DFT results

According to PET-OMat-S (machine-learned potential), Sr$_3$Cu$_2$Ge$_3$ [Cmcm] has a B$_0$ of 43 GPa.
At the HSE12s level, the (110) surface of Y4ScCu5 [P4/mmm] (9.6 Å film) (remark: doubtful: it includes the strain energy of another functional's geometry) shows a surface energy per unit area of 1.16 J m-2.
At the r2SCAN+SOC level, a neutral Pd monovacancy (next to 2 Au, 6 Pd and 4 Zn) in Pd$_5$Au$_2$Zn$_2$ [C2/m] (36-atom cell) shows an electronic density of states near the Fermi level (within about 0.4 eV) of 0.444 states/eV per atom.
According to r2SCAN+D3(BJ), Bi substituting for Hf in HfVS4 [P-3m1] (1 in 6) has a substitution energy of 5.97 eV.